First-principles data

crystal	symmetry	system	functional	remark	result
Al8 Co3	C2/m, #12	(100) slab, 12.1 Å film	PBE	-	mean density of states in a window of roughly ±0.2 eV centred on EF 0.377 states/eV per atom
C1 N1 Ta1 Zr1	R3m, #160	(11-20) slab, 9.6 Å film	MS2	-	mean density of states in a window of roughly ±0.2 eV centred on EF 0.286 states/eV per atom
Al3 Zn1	Pm-3m, #221	(111) slab, 11.6 Å film	PBE	doubtful	mean density of states in a window of roughly ±0.2 eV centred on EF 0.447 states/eV per atom
C1 Ge2 Si1	P3m1, #156	-	PBE	-	mean density of states in a window of roughly ±0.2 eV centred on EF 0.148 states/eV per atom; mean Fermi velocity ⟨vF⟩ 3.946 10⁵ m/s
Fe1 Ni1 Si2 Y1	I-4m2, #119	(100) slab, 7.7 Å film	RPBE	doubtful	mean density of states in a window of roughly ±0.2 eV centred on EF 0.768 states/eV per atom
VCrSe2	P-3m1	(10-10) surface, 12.6 Å film	PBEsol	not the ground state; doubtful	mean density of states in a window of roughly ±0.2 eV centred on EF 0.737 states/eV per atom; spin polarization around the Fermi energy 32.42 %; maximum site-projected spin moment 3.375 μB
hcp Ru	-	(0001) slab, 6.4 Å film	PBE	-	mean density of states in a window of roughly ±0.2 eV centred on EF 0.845 states/eV per atom
C3 Ta2 Ti1	Immm, #71	(001) slab, 4.7 Å film	PBE	-	mean density of states in a window of roughly ±0.2 eV centred on EF 0.718 states/eV per atom
Ni1 Pt1	R-3m, #166	(11-20) slab, 6.7 Å film	LDA	-	mean density of states in a window of roughly ±0.2 eV centred on EF 1.735 states/eV per atom; spin polarization around the Fermi energy -55.72 %; maximum site-projected spin moment 0.845 μB
Ag2 Al1 Cu1	P3m1, #156	-	PBE	-	mean density of states in a window of roughly ±0.2 eV centred on EF 0.193 states/eV per atom
S1 Se1 Ti1	R3m, #160	-	LDA	doubtful	mean density of states in a window of roughly ±0.2 eV centred on EF 0.390 states/eV per atom
TaP	P-6m2	-	PBEsol	-	mean density of states in a window of roughly ±0.2 eV centred on EF 0.147 states/eV per atom
Co1 Ni1 Si2	P4/mmm, #123	(110) slab, 9.8 Å film	PBE	-	mean density of states in a window of roughly ±0.2 eV centred on EF 0.575 states/eV per atom
MoNiSi	F-43m	(110) surface, 7.9 Å film	PBE	-	mean density of states in a window of roughly ±0.2 eV centred on EF 1.067 states/eV per atom; spin polarization around the Fermi energy 35.33 %; maximum site-projected spin moment 0.625 μB
rock salt NbC	Fm-3m, #225	(001) slab, 9.0 Å film	PBE	-	mean density of states in a window of roughly ±0.2 eV centred on EF 0.404 states/eV per atom
delta-Ni₂Si	-	(010) slab, 7.4 Å film	PBEsol	-	mean density of states in a window of roughly ±0.2 eV centred on EF 0.553 states/eV per atom
C1 N2 Zr3	Immm, #71	(010) slab, 6.9 Å film	r2SCAN	-	mean density of states in a window of roughly ±0.2 eV centred on EF 0.283 states/eV per atom
ordered PdGe₀.₅Si₀.₅	P2₁, #4	(100) slab, 4.9 Å film	PBEsol	-	mean density of states in a window of roughly ±0.2 eV centred on EF 0.276 states/eV per atom
C1 Ge4 Si3 Sn2	Imm2, #44	(010) slab, 4.0 Å film	r2SCAN	doubtful	mean density of states in a window of roughly ±0.2 eV centred on EF 0.310 states/eV per atom
Ge2 Hf3	P4/mbm, #127	(100) slab, 7.1 Å film	PBEsol	-	mean density of states in a window of roughly ±0.2 eV centred on EF 1.111 states/eV per atom
C3 Hf1 Ta2	P-3m1, #164	-	PBEsol	-	mean density of states in a window of roughly ±0.2 eV centred on EF 0.273 states/eV per atom
C1 N2 Ta2 W1	Amm2, #38	(010) slab, 5.8 Å film	PBEsol	-	mean density of states in a window of roughly ±0.2 eV centred on EF 0.512 states/eV per atom
rock salt EuO	-	-	LDA	doubtful	mean density of states in a window of roughly ±0.2 eV centred on EF 0.227 states/eV per atom; spin polarization around the Fermi energy 87.51 %
Hf1 Se1 Te1	P3m1, #156	two-dimensional structure, 3 layers	LDA	-	mean density of states in a window of roughly ±0.2 eV centred on EF 0.248 states/eV per atom